As on the Si site adjacent to Hf on the Si site (AsSi–HfSi) in α-quartz silicon dioxide (charge 0, spin 1/2, about C1 symmetry, nucleus: O with 1 As at 1.72 Å and 1 Hf at 1.97 Å, 1.72 Å from the atom with the most spin) was studied in PBEsol on HSE06 geometries (remark: this charge is never the stable one), where its ¹⁷O hyperfine coupling (Axx + Ayy + Azz)/3 equals -8.57 MHz, its ¹⁷O dipolar hyperfine coupling T (A∥ = a_iso + 2T) equals -5.88 MHz, its eQV_zz/h at the ¹⁷O nucleus equals -5.99 MHz and its atomic spin population (Voronoi partitioning) equals 0.032 electrons.

Within r2SCAN+rVV10//rev-vdW-DF2, the reaction MoO2Br* → MoO2* + Br* on Mo/Si-terminated tetragonal MoSi2(110) (remark: the same calculation in rev-vdW-DF2 missed its lab check; no saddle, and the path may rise further) is found to have a ΔE_max of the proposed path vs. adsorbed reactant of 0.18 eV.